Simulation summary

According to r2SCAN+rVV10, the reaction O-Si(nPr)(OMe)2* + H2O + H2O → O-Si(nPr)(OH)(OMe)* + MeOH + H2O (co-reactant's ligand exchange; following O-H* + Si(nPr)(OMe)3 → O-Si(nPr)(OMe)2* + MeOH; the grafted Si is bonded to one O of the surface) on low-cristobalite SiO2(101) with 4.9 single silanol groups per square nanometre (in-plane supercell area 1.63 nm²) has a Si–O distance for the bond formed in the reaction, in the product of 1.63 Å.

At the r2SCAN+rVV10//rev-vdW-DF2 level, H loss from cyclo[C(CH2CH3)CH2CH2CH2CH2]* to the surface, giving cyclo[C(CH2CH3)CH2CH2CH2CH]* + H*, on Ru(10-15) (remark: not checked against measurements) shows a ΔEr (each adsorbed species calculated separately) of -0.89 eV.

At the r²SCAN level, an O atom (bonded to 1 Ga and 3 Zn at 1.87 to 2.07 Å) in amorphous InGaZnO4 of low density (5.53 g/cm³) (defect-free, quenched sample 7) (remark: such values missed their lab check; a learned potential made the glass) shows a ¹⁷O quadrupolar coupling constant C_Q of -2.93 MHz and an EFG asymmetry parameter η of 0.34.

According to transition-state theory on rev-vdW-DF2//r2SCAN+rVV10, the reaction Hf(NMe2)4 → Hf(NMe2)3* + NMe2* (Hf(NMe2)4 = tetrakis(dimethylamido)hafnium) at a full inhibitor layer of butylphosphonic acid (bound by BuPO3H2 → PC4H10O3* + ½ H2; 5.4 per nm²), less one molecule per cell, on bare (110) face of tungsten (1.48 nm² supercell, gas pressure 10 Pa) (remark: not checked against measurements; from a constrained structure, not a true saddle; the inhibitors move aside, over an unknown barrier; the reference layer relaxed to a lower form; with estimated vibrations) has a log10 of the forward rate constant from the adsorbed state (s⁻¹) at 250 °C of -75.3.

According to transition-state theory on rev-vdW-DF2//r2SCAN+rVV10, the etch step (*N)2(*NH)Si(SH) + HF(g) → (*N)2(*NH)SiF + H2S(g) (HF replacing SH) on β-Si3N4(0001) with a mixed termination of 6.0 NH2 nm⁻² and 6.0 NH nm⁻² (A_cell = 1.50 nm²) (remark: r2SCAN+rVV10 missed its lab check on barriers) has a log10 of the rate of passage through the TS in s⁻¹ per free site from the gas-phase reactant at 1 Torr and 25 °C of -18.8, a log10 of the rate of passage through the TS in s⁻¹ per free site from the gas-phase reactant at 1 Torr and 250 °C of -9.7, a log10 of the rate of passage through the TS in s⁻¹ per free site from the gas-phase reactant at 1 Torr and 600 °C of -4.7, a log10 of the rate constant in s⁻¹ for reaction from the adsorbed state at 25 °C of -16.3, a log10 of the rate constant in s⁻¹ for reaction from the adsorbed state at 250 °C of -4.1 and a log10 of the rate constant in s⁻¹ for reaction from the adsorbed state at 600 °C of 2.3.

At the r²SCAN level, a Ga atom (bonded to 4 O; 2.54 Å from the defect) at interstitial H (charge -1; as H on metal; nearest metals In at 1.8 Å, In at 2.1 Å, Zn at 2.5 Å, Ga at 2.5 Å and Zn at 3.2 Å) in non-crystalline In–Ga–Zn oxide with [In]:[Ga]:[Zn] = 4:2:3 (remark: such values missed their lab check; a learned potential made the glass; usually not the lowest form at this charge) shows a C_Q(⁷¹Ga) of 24.0 MHz and an EFG asymmetry parameter η of 0.44.

At the PBEsol on HSE06 geometries level, the C_O defect in MgO (charge +3, spin 1/2, about Cs symmetry, nucleus: O with 6 Mg at 2.07 to 2.15 Å, 2.48 Å from the atom with the most spin) (remark: this charge is never the stable one) shows an isotropic part of the ¹⁷O hyperfine tensor of -22.9 MHz, an axial component of the ¹⁷O hyperfine tensor, (A∥ − A_iso)/2 of -10.4 MHz, a quadrupolar coupling constant χ of oxygen-17 of 0.58 MHz and a N↑ − N↓ in the atom's Voronoi cell of 0.065 electrons.

According to ωB97X-D3(BJ), the gas-phase ligand exchange Ni(CH2CHCH2)Cp + SiH3N(CH3)2 → Ni(N(CH3)2)Cp + SiH3CH2CHCH2 has an entropy of reaction at 298 K and 1 bar of 38.4 J/(mol K) and a ΔZPVE from reactants to products of -5.6 kJ/mol.

According to r2SCAN+rVV10//rev-vdW-DF2, CH3CHCH3 adsorbed on NiSi(111) exposing both Ni and Si atoms (remark: the same calculation in rev-vdW-DF2 missed its lab check) has a ΔE_form (ref. CH4(g) and H2(g)) of 0.80 eV.

According to r²SCAN, the Al_In defect in InN (charge-neutral) has a separation between the aluminum atom and each of its 4 nearest nitrogen atoms of 1.94 Å and an Al–N stretching force constant for the 4 nearest N neighbors of 6.5 eV/Å².

According to HSE06, F on O's site next to a vacancy of O in monoclinic HfO2 (space group P21/c) (charge 0, spin 1/2, on the O site with 4 Hf at a mean 2.20 Å and the O site with 3 Hf at a mean 2.08 Å, about C1 symmetry, nucleus: Hf with 6 O at 2.03 to 2.28 Å, 3.28 Å from the atom with the most spin) (remark: hardly checked against measurements for such a metal; the orbital term is left out, and may be large; the isotropic part lacks core polarization) has a ¹⁷⁷Hf isotropic hyperfine parameter a_iso of -4.62 MHz and a ¹⁷⁷Hf anisotropic hyperfine parameter b (A∥ = a + 2b) of -2.77 MHz.

At the r²SCAN level, an As dangling bond (backed by one Al, one Ga and one In) with added F near the interface of Al2O3 on As-terminated In0.5Ga0.5As(001) (0.8 Å into the In0.5Ga0.5As from interface 2, the lower As-terminated (001) face of In0.5Ga0.5As against Al2O3) (remark: one site in one model; the site was built around H, so may be tight; a lower structure may be missing; the passivant doesn't stay bonded at the defect; the defect moves or rebonds away from this site; not checked against measurements) shows a binding energy of F relative to a free F atom (positive if bound), charge state -1 before and after binding of 4.79 eV and an energy released on binding a free F atom with the Fermi level at the bottom of the In0.5Ga0.5As conduction band of 4.81 eV.

At the HSE06 level, the H_i-Sb_Si complex in Si (lowest-energy configuration for each charge state) shows a ΔEf (q = 0) at a hydrostatic volume change ΔV/V0 = -1.5% of 122 meV, a ΔEf (q = 0) at a hydrostatic volume change ΔV/V0 = +1.5% of -120 meV, a change in defect formation energy at -2% biaxial strain in the (001) plane, most favorable orientation, charge state 0 of 198 meV, a change in defect formation energy at +2% biaxial strain in the (001) plane, most favorable orientation, charge state 0 of -207 meV, a strain-induced shift in formation energy for the lowest-energy defect orientation, uniaxial stress along [110], -1% strain, q = 0 of 40 meV and a strain-induced shift in formation energy for the lowest-energy defect orientation, uniaxial stress along [110], +1% strain, q = 0 of -55 meV.

According to r²SCAN, layered hexagonal phase of GaN containing calcium at 8.33% and zirconium at 8.33% of the cation sites, constrained to stay flat (stress-free, Ga40Ca4Zr4N48 SQS supercell, one configuration) (remark: not checked against measurements) has an energy relative to the wurtzite phase of 348.3 meV per formula unit.

At the r²SCAN level, an O atom (bonded to 3 In; 2.83 Å from the defect) at interstitial H (charge -1; as a hydroxyl; nearest metals Zn at 2.5 Å, In at 2.6 Å, In at 2.7 Å, In at 3.4 Å and In at 3.6 Å) in non-crystalline In–Ga–Zn oxide with [In]:[Ga]:[Zn] = 10:1:1 (remark: not checked against measurements; a learned potential made the glass; it may ionize in a larger cell; metals trap two of the electrons, and in HSE06 such forms are almost never as stable as charge +1; includes a lasting rearrangement of the glass; without the cell's charged background, about 0.2 eV higher per unit of positive charge; with the core hole its sign may differ) shows an O 1s binding energy shift in the initial-state approximation, relative to the O mean in the pristine film of 0.09 eV and an initial-state O 1s core-level shift (CLS) from the same atom's binding energy in the pristine structure of -0.11 eV.

According to r²SCAN, an O atom (bonded to 4 Ga; 2.92 Å from the defect) at interstitial H (charge -1; as H on metal; nearest metals Ga at 1.5 Å, Ga at 2.9 Å, Ga at 2.9 Å, Ga at 3.0 Å and Ga at 3.0 Å) in amorphous Ga2O3 (remark: such values missed their lab check; a learned potential made the glass; usually not the lowest form at this charge; includes a lasting rearrangement of the glass) has a ¹⁷O quadrupolar coupling constant C_Q of 3.13 MHz and an EFG asymmetry parameter η of 0.85.